Simulation summary

According to HSE06 at r²SCAN's lattice, a C interstitial defect paired with a substitutional Sn impurity (C_i–Sn_Si) in c-Si (charge 0, Cs symmetry) has a C–Si separation averaged over 3 neighbours of the defect's carbon atom (64-site supercell, single-k-point sampling) of 1.766 Å.